Calculated properties

| crystal | symmetry | case | functional | remark | result |
|---|---|---|---|---|---|
| amorphous Ga-Zn-O with Ga:Zn = 1:2 | - | Zn atom (bonded to 4 O; 3.72 Å from the defect) at an O vacancy (charge 0; the missing O was bonded to 1 Ga and 2 Zn; nearest metals Zn at 1.3 Å, Ga at 1.6 Å, Zn at 2.2 Å, Zn at 3.4 Å and Ga at 3.4 Å) | LAK on r2SCAN geometries | such values missed their lab check; a learned potential made the glass | quadrupole coupling C_Q of ⁶⁷Zn 32.6 MHz |
| fluorinated monoclinic HfO2(-111) with a surface F density of 18.3 × 10¹⁴ cm⁻² | - | C atom (bonded to 2 O and C) of intact adsorbed EtCOOH, coverage 0.76 × 10¹⁴ cm⁻² | r2SCAN on r2SCAN+rVV10 geometries | the surface is metastable, as it has a lower form; a bond of the surface opens | Bader charge of C (ground state) 1.55 e |
| Si(100)-(2×1), with one OH and one H on each dimer, and every OH on the same side of the row | - | band of the rock of CH3 bonded to C (mixed with the C-C stretch of CH3 bonded to C; N-C stretch of CH2 bonded to C and N; the 2nd highest in wavenumber of 3 such; one mode per cell) at the reacting site after the step O-H* + Hf(NEtMe)4 → O-Hf(NEtMe)3* + HNEtMe, 1.2 nm² cell | PBEsol | not checked against measurements; the product may have lower forms | infrared intensity (per cell, field normal to the surface) 29 km/mol |
| restructured C54 TiSi2(001) with 0.6 S nm⁻² adsorbed on the initially bare surface | - | reaction 1/2 S2(g) → S(surface), A = 1.57 nm² per surface cell | r2SCAN+rVV10 | not checked against measurements; a rebuilt layer, which a real surface needn't reach | mean reaction energy (from zero up to this coverage) -3.01 eV |
| gas-phase formation of Si(CH2CH3)3(CH3) and Zn(C2H5)(CH3) from Si(CH2CH3)2(CH3)2 and Zn(C2H5)2 via ligand exchange | - | - | CCSD(T)//ωB97X-D3(BJ) | not checked against measurements | reaction enthalpy at 298 K -8.1 kJ/mol |
| bixbyite In2O3 | #206 | Al replacing In next to Mg replacing In, charge 0, spin 1/2, on the In site with 6 O at a mean 2.18 Å and the In site with 6 O at a mean 2.19 Å, about C1 symmetry, nucleus: In with 6 O at 2.10 to 2.26 Å, 3.93 Å from the atom with the most spin | HSE06 | a lower, rearranged state exists | quadrupole coupling eQVzz/h of ¹¹⁵In 135 MHz; field-gradient asymmetry η 0.85; net spin on the atom (in its Voronoi cell) -0.001 electrons; net s spin on the atom (in its PAW sphere) -0.001 electrons; net p spin on the atom (in its PAW sphere) -0.001 electrons |
| NH2/NH-terminated β-Si3N4(0001) (6.0 NH2 nm⁻², 6.0 NH nm⁻²) | - | band of the Si-N stretch of NH bonded to Hf and Si (one mode per cell) at the reacting site after the step N-Hf(NH2)(NMe2)2* + NH3 → N-Hf(NH2)2(NMe2)* + HNMe2 (earlier: Hf(NMe2)4 binds at N-H and loses NMe2 as HNMe2, then NH3 replaces the grafted group's NMe2 with NH2, releasing HNMe2), A_cell = 1.5 nm² | PBEsol | not checked against measurements; another conformer than in r2SCAN+rVV10; the product may have lower forms | infrared intensity (per cell, field normal to the surface) 17 km/mol |
| the reaction HCHO* → CH2* + O* on Si/Ti-terminated Ti5Si3(0001) | - | - | harmonic transition-state theory on r2SCAN+rVV10//rev-vdW-DF2 | the same calculation in rev-vdW-DF2 missed its lab check on barriers; run without spin, with rev-vdW-DF2's change with spin added; the program warned about an electronic state | log10 of the forward rate constant in s⁻¹ (200 °C) 6.8; log10 of the forward rate constant in s⁻¹ (300 °C) 8.0; log10 of the forward rate constant in s⁻¹ (400 °C) 8.7; log10 of the reaction probability per collision from the gas (300 °C) 0.0 |
| gaseous La(NH2)(OEt)2 | - | name: amidodiethoxolanthanum | binary-encounter-Bethe (BEB) theory on Hartree-Fock orbitals with an ωB97M-V threshold | not checked against measurements | total electron-impact ionization cross section at 10 eV 0.300 Å²; total electron-impact ionization cross section at 12 eV 1.07 Å²; total electron-impact ionization cross section at 15 eV 3.05 Å²; total electron-impact ionization cross section at 20 eV 7.57 Å²; total electron-impact ionization cross section at 30 eV 14.2 Å²; total electron-impact ionization cross section at 50 eV 20.3 Å² |
| clean Re(0001) | - | ordered monolayer of the carboxylic acid C19H38O2 (R-COOH → RCOO* + ½ H2, R = octadecyl), 4.36 molecules/nm², 2 per cell | rev-vdW-DF2 | this kind of calculation missed its lab check | monolayer thickness (from the uncoated surface's top atom to the molecules', not counting H) 20.6 Å |
| Si4O5N2-on-silicon system with (001) substrate orientation | - | O atom (bonded to 2 Si at 1.60 to 1.61 Å with an angle of 164°; 3.5 Å from the defect's centre; 0.6 Å into the amorphous Si4O5N2 from the interface) at a Si dangling bond (backed by three Si, a model of the Pb1 centre) with added SH (charge 0; 0.4 Å into the Si from the interface) in a stack | r2SCAN ΔSCF on HSE06 geometries | atoms' shifts narrowly missed their lab check; one small model of the interface | core-level O 1s binding-energy shift (relative to the same atom without the defect) 0.11 eV |
| cubic ZnS | - | Sc replacing Zn, charge +1, atom: S with 3 Zn at 2.38 Å and 1 Sc at 2.44 Å, 2.4 Å from the defect | r2SCAN ΔSCF | such values missed their lab check, which had only other elements | core-level S 2p binding-energy shift (relative to the perfect crystal) 0.48 eV; initial-state part of the S 2p shift (relative to the perfect crystal) 0.46 eV; final-state (screening) part of the S 2p shift (relative to the perfect crystal) 0.02 eV |
| HfZrO4 | Pc | La on Zr's site next to Ta on Hf's site, polar orthorhombic phase, Hf and Zr in alternate (001) planes, charge -1, spin 1/2, about C1 symmetry, nucleus: La with 8 O at 2.25 to 2.93 Å, part of the defect, 3.74 Å from the atom with the most spin | r2SCAN on HSE06 geometries | hardly checked against measurements for such a metal; the isotropic part lacks core polarization | isotropic ¹³⁹La hyperfine coupling a -0.59 MHz; axial ¹³⁹La hyperfine coupling b (A∥ = a + 2b) 0.48 MHz |
| amorphous In-Zn-O with In:Zn = 1:2 | - | O atom (bonded to 3 In; 3.34 Å from the defect) at an O vacancy holding two H (charge 0; as two H on metals; the missing O was bonded to 2 In and 2 Zn; nearest metals In at 2.1 Å, Zn at 2.2 Å, Zn at 2.4 Å, In at 2.8 Å and Zn at 3.0 Å) | r²SCAN | such values missed their lab check; a learned potential made the glass; includes a lasting rearrangement of the glass | quadrupole coupling C_Q of ¹⁷O 5.17 MHz; field-gradient asymmetry η 0.85 |
| hexagonal La2O3 | #164 | Ni replacing La, total magnetic moment 1 μB for q = -2 and 0 μB for q = -3 | r²SCAN | it has rearranged away from the named sites; the carrier changes its orbital on the way; the host also self-traps holes; from an extrapolated curve; such barriers missed their lab check, and real ones can be far lower | classical capture barrier from the configuration-coordinate curves (hole capture at charge -3) 1.04 eV |
| SrTiO3 | Pm-3m | cleavage on the (111) plane, cubic perovskite structure, a cut that shares one atomic plane's atoms between the two sides, with O outermost on one side and Sr and O on the other | r²SCAN | not checked against measurements; in r2SCAN the structure is unstable, or nearly so, even before it's strained; this cut was chosen for its relaxed work, and a flat one may break fewer bonds | peak traction (in rigid separation) 35.2 GPa; opening at the peak traction 0.6 Å |
| clean AlN(10-10) | - | O atom (in C6O5W; bonded to C; 5.1 Å above the adsorbate-free surface's top heavy atom) of reacted W(CO)6 (split into C6O5W (on Al and N) and O (on Al)), coverage 1.08 × 10¹⁴ cm⁻² | r2SCAN on r2SCAN+rVV10 geometries | other products may be lower | Bader charge of O (ground state) -1.11 e |
| reaction Ru(EtCp)(dmpd)* → Ru(cyclo[C(CH2CH3)CCHCHCH])(dmpd)* + H* on Ru(10-15) precovered with 1.2 (EtCp) per nm² | - | 1.69 nm² cell, dmpd: 2,4-dimethylpentadienyl | rev-vdW-DF2 | - | C-H distance in the transition state (breaking bond) 1.52 Å; magnitude of the transition state's imaginary frequency (rigid slab) 749 cm-1; net Bader charge on the adsorbate in the transition state -0.61 e; zero-point correction to the forward barrier -0.23 eV |
| wurtzite GaN | P63mc | Ca on Ga's site next to Fe on Ga's site, charge -1, spin 5/2, about Cs symmetry, nucleus: Ga with 4 N at 1.94 to 1.96 Å, 3.19 Å from the atom with the most spin, mean of 2 alike | r2SCAN on HSE06 geometries | the isotropic part lacks core polarization; in a test radical the isotropic part was over 25% off the all-electron value | isotropic ⁶⁹Ga hyperfine coupling a 7.02 MHz; axial ⁶⁹Ga hyperfine coupling b (A∥ = a + 2b) 0.96 MHz |
| low quartz (SiO2) | - | Tc replacing Si, total magnetic moment 3 μB for q = 0 and 4 μB for q = -1 | DD-r2SCAN | - | mass-weighted displacement ΔQ between the charge states (0/-1) 5.24 amu^½ Å; largest displacement of an atom between the charge states (0/-1) 0.46 Å |
| gas-phase formation of WH2Br3 and SiH3Br from WHBr4 and SiH4 via ligand exchange | - | - | ωB97X-D3(BJ) | - | W-Br distance (reacting bond in the first reactant) 2.42 Å; W-Br Mayer bond order (reacting bond in the first reactant) 1.16; Hirshfeld charge on the W in the first reactant 0.38 e; Si-H distance (reacting bond in the second reactant) 1.48 Å; Si-H Mayer bond order (reacting bond in the second reactant) 0.96; Hirshfeld charge on the Si in the second reactant 0.29 e |
| gaseous ZrCl3(OSiH3) | - | name: trichloro(siloxo)zirconium | binary-encounter-Bethe (BEB) theory on G0W0 levels//ωB97X-D3(BJ) | not checked against measurements | total electron-impact ionization cross section at 12 eV 0.0274 Å²; total electron-impact ionization cross section at 15 eV 2.43 Å²; total electron-impact ionization cross section at 20 eV 7.38 Å²; total electron-impact ionization cross section at 30 eV 13.8 Å²; total electron-impact ionization cross section at 50 eV 18.8 Å²; total electron-impact ionization cross section at 70 eV 19.7 Å² |
| Rh(111) surface carrying 1.3 adsorbed bromine atoms per nm², with no termination before adsorption | - | removal of one surface atom as Rh(g), A = 0.75 nm² per surface cell | r2SCAN+rVV10 | not checked against measurements; an upper bound; its electronic state is in doubt; r2SCAN+rVV10's magnetism here may be an artefact | removal energy (at the easiest site found, with any ligands taken from the surface) 7.08 eV |
| clean Ir(111) | - | ordered monolayer of the phosphonic acid C6H7O3P (R-PO(OH)2 → RPO3* + H2, R = phenyl), 4.49 molecules/nm², 2 per cell | BEEF-vdW on rev-vdW-DF2 geometries | not checked against measurements | work function of the uncoated surface 5.72 eV |
| LaCl3(10-10) slab | - | reaction La(CH3COO)* + Cl* + CH3COOH(g) → La(CH3COO)2* + HCl(g) at a top La atom (originally bonded to 8 Cl), A = 1.96 nm² per surface cell | ωB97M-V//r2SCAN+rVV10 | not checked against measurements | reaction energy of the ligand's uptake -0.21 eV |
| hydrogen interstitial defect in a-In-W-O, In/W = 5/1 | - | 165-atom supercell, sample 4 | HSE06 + transition-state theory with r2SCAN prefactors | a learned potential made the glass; the activation energy is too high, to judge by measurements on In-Ga-Zn oxides | log10 of the defect's diffusivity in cm²/s (charge +1, at 100 °C) -19.1; log10 of the defect's diffusivity in cm²/s (charge +1, at 200 °C) -15.4; log10 of the defect's diffusivity in cm²/s (charge +1, at 300 °C) -13.0; log10 of the defect's diffusivity in cm²/s (charge +1, at 400 °C) -11.3 |
| amorphous phase of In-Ga-Zn-O with 3:1:1 cation stoichiometry | - | Ga atom (with a share of the trapped electrons; neighbours O at 1.86, 1.90 and 1.92 Å; nearest metal In at 2.66 Å; 1.82 Å from the defect) at an O vacancy (charge 0; the missing O was bonded to 2 In and 1 Ga; nearest metals In at 1.4 Å, Ga at 1.8 Å, In at 2.9 Å, In at 3.3 Å and Zn at 3.5 Å) | HSE06 ΔSCF on r2SCAN geometries | not checked against measurements; a learned potential made the glass; includes a lasting rearrangement of the glass | core-level Ga 2p binding-energy shift (relative to its element's mean in the defect-free film) 0.03 eV |
| a 6-layer stack of BN in Ab Bc Ca Ab Bc Ab stacking | - | sites lettered from the bottom, anions in capitals | rev-vdW-DF2 with spin-orbit coupling | not checked against measurements | share of the valence band maximum on layer 6 from the bottom 0.00 %; conduction band minimum relative to the vacuum above (at M) -1.779 eV; share of the conduction band minimum on layer 1 from the bottom 0.00 %; share of the conduction band minimum on layer 2 from the bottom 4 %; share of the conduction band minimum on layer 3 from the bottom 14 %; share of the conduction band minimum on layer 4 from the bottom 29 % |
| reaction InCl2(NC4H8)(g) + e⁻ → InCl(NC4H8)⁺(g, loosely bound complex) + Cl⁻(g) + e⁻ | - | ligand: pyrrolidino | CCSD(T)//ωB97X-D3(BJ) | not checked against measurements | thermochemical threshold energy at 0 K 5.05 eV |
| amorphous Ga-Zn-O with Ga:Zn = 2:1 | - | O atom (bonded to 2 Ga and 1 Zn; 3.63 Å from the defect) at an O vacancy holding one H (charge -1; as H on metal; the missing O was bonded to 3 Ga; nearest metals Ga at 1.7 Å, Ga at 1.8 Å, Ga at 2.2 Å, Zn at 2.9 Å and Ga at 3.1 Å) | LAK on r2SCAN geometries | such values missed their lab check; a learned potential made the glass; metals trap two of the electrons | quadrupole coupling C_Q of ¹⁷O 4.72 MHz |
| single Co adatom on the Ta(110) surface alloy with 25 at.% Bi in the outermost layer | - | - | PBEsol | the same calculation in r2SCAN+rVV10 missed its lab check on metal adatoms; the adatom is metastable, as it's lower once it enters or rearranges the surface; probably depends on the cell's size; functionals disagree on its spin; the added element's arrangement is assumed | adsorption energy from the free atom (negative if bound) -5.132 eV |
| intermediate complex on the reactant side of the transition state for the gas-phase insertion SnCl2 + GeH2 → Sn(GeH2Cl)Cl | - | singlet spin state | r2SCAN-D4//ωB97X-D3(BJ) | not checked against measurements | enthalpy at 298 K relative to the separated reactants -133.8 kJ/mol |